Simulation summary

DD-PBE0 on HSE06 geometries run on θ-Al2O3 (C2/m), F on O's site next to interstitial H, charge +1, spin 1/2, on the O site with 3 Al at a mean 1.83 Å, about C1 symmetry (remark: this charge is never the stable one) finished: net spin magnetization summed over all Al sites = 0.08 electrons, net spin magnetization summed over all F sites = 0.03 electrons, net spin magnetization summed over all H sites = 0.51 electrons, net spin magnetization summed over all O sites = 0.38 electrons